Sr3PdAs4 (Immm, No. 71) | r2SCAN+rVV10 | elastic modulus c44: 37.2 GPa | elastic modulus c55: 21.3 GPa | elastic modulus c66: 18.1 GPa
Sr2NiPdAs4 (Amm2) | r²SCAN | B0: 77 GPa